Q: What does optB88-vdW//r2SCAN+rVV10 give for the reaction [C4H9O3P]H* + Hf(MeCp)2Me(OMe) → [C4H9O3P]Hf(MeCp)2(OMe)* + CH4 (Hf(MeCp)2Me(OMe) = methoxo(methyl)bis(methylcyclopentadienyl)hafnium) at a full inhibitor layer of butylphosphonic acid (bound by BuPO3H2 + OH* → PC4H10O3* + H2O; 3.3 per nm²), less one molecule per cell, on amorphous HfO2 with 6.7 OH per 100 Å² of surface (1.19 nm² cell) (remark: not checked against measurements; an unconfirmed saddle; one patch of a glass that a learned potential made)?
A: The ΔE_TS (vs. separated reactants) is -0.40 eV and the activation barrier relative to the adsorbed state is 1.00 eV.

Q: What does ωB97M-V//r2SCAN+rVV10 give for the reaction O-H* + Ru(EtCp)2 → O-Ru(EtCp)* + EtCpH (Ru(EtCp)2 = bis(ethylcyclopentadienyl)ruthenium) at a full inhibitor layer of (diethylamino)trimethylsilane (bound by SiMe3(NEt2) + H* → SiC3H9* + C4H11N; 0.7 per nm²) on methylated amorphous SiO2 with 2.8 Si-CH3/nm² and 1.4 OH/nm² (model of SiOCH) (1.45 nm² cell) (remark: not checked against measurements; one patch of a glass that a learned potential made; the slab may have a lower form)?
A: The ΔE_TS (vs. separated reactants) is 2.01 eV, the activation barrier relative to the adsorbed state is 2.88 eV, the ΔE_TS = E_TS(with inhibitor) − E_TS(without inhibitor), best site on each surface is 0.56 eV, the reaction energy from the separated reactants to the adsorbed products is 1.11 eV and the reaction energy between isolated reactants and isolated products is 2.37 eV.

Q: What does r2SCAN+rVV10 give for the reaction Hf(MeCp)2Me(OMe) → C14H19HfO* + H* (by C-H scission; Hf(MeCp)2Me(OMe) = methoxo(methyl)bis(methylcyclopentadienyl)hafnium) at a full inhibitor layer of butanethiol (bound by BuSH → C4H9S* + ½ H2; 5.7 per nm²) on bare (0001) face of ruthenium (1.57 nm² cell) (remark: not checked against measurements; a surface atom is drawn up, over an unknown barrier; from a constrained structure, not a true saddle; the inhibitors move aside, over an unknown barrier)?
A: The ΔE_TS (vs. separated reactants) is 6.11 eV, the activation barrier relative to the adsorbed state is 6.70 eV and the ΔE_TS = E_TS(with inhibitor) − E_TS(without inhibitor), best site on each surface is 8.43 eV.

Q: What does optB88-vdW//r2SCAN+rVV10 give for the reaction HfCp(NMe2)3 → Hf(C5H5)(NMe2)2* + NMe2* (HfCp(NMe2)3 = (cyclopentadienyl)tris(dimethylamido)hafnium) at a full inhibitor layer of ethanol (bound by EtOH → C2H5O* + ½ H2; 6.7 per nm²), less one molecule per cell, on bare (110) face of tungsten (1.48 nm² cell) (remark: not checked against measurements; a higher saddle may lie on the way; an unconfirmed saddle; the reference layer relaxed to a lower form)?
A: The ΔE_TS (vs. separated reactants) is 2.61 eV and the ΔE_TS = E_TS(with inhibitor) − E_TS(without inhibitor), best site on each surface is 4.84 eV.